Simulation summary

[ωB97M-V//ωB97X-D3(BJ)] gas-phase dissociation GeHMe2Cl → GeMe2Cl + H (remark: not checked against measurements): bond dissociation energy (BDE) at 0 K = 3.51 eV